Calculated properties

## gas-phase insertion MoCp2Cl2 + SiF2 → Mo(SiClF2)Cp2Cl
ωB97X-D3(BJ) results
Mo-Cl distance (broken bond, in the product): 3.76 Å
Mo-Cl Mayer bond order (broken bond, in the product): 0.04
Mo-Si distance (new bond in the product): 2.46 Å
Mo-Si Mayer bond order (new bond in the product): 0.86
Si-Cl distance (new bond in the product): 2.09 Å
Si-Cl Mayer bond order (new bond in the product): 1.08

## pre-reaction complex of the gas-phase insertion MoCl4 + SiHCl → Mo(SiHCl2)Cl3, S = 1
ωB97X-D3(BJ) results
Mo-Cl distance (bond that the reaction breaks): 2.33 Å
Mo-Cl Mayer bond order (bond that the reaction breaks): 0.75
Mo-Si distance (bond that the reaction forms): 3.06 Å
Mo-Si Mayer bond order (bond that the reaction forms): 0.25
Si-Cl distance (bond that the reaction forms): 2.38 Å
Si-Cl Mayer bond order (bond that the reaction forms): 0.57

## gas-phase reaction MoCl5 + HBr → MoBrCl4 + HCl
ωB97X-D3(BJ) results
Mo-Cl distance (reacting bond in the first reactant): 2.28 Å
Mo-Cl Mayer bond order (reacting bond in the first reactant): 1.13
Hirshfeld charge on the Mo in the first reactant: 0.65 e
H-Br distance (reacting bond in the second reactant): 1.42 Å
H-Br Mayer bond order (reacting bond in the second reactant): 0.99

## reactant complex (RC) for the ligand-exchange reaction MoHCl3 + SiH4 → MoH2Cl2 + SiH3Cl in the gas phase, S = 1
ωB97X-D3(BJ) results
Mo-Cl distance (bond that the reaction breaks): 2.24 Å
Mo-Cl Mayer bond order (bond that the reaction breaks): 1.07
Si-H distance (bond that the reaction breaks): 1.50 Å
Si-H Mayer bond order (bond that the reaction breaks): 0.81
Mo-H distance (bond that the reaction forms): 2.26 Å
Mo-H Mayer bond order (bond that the reaction forms): 0.13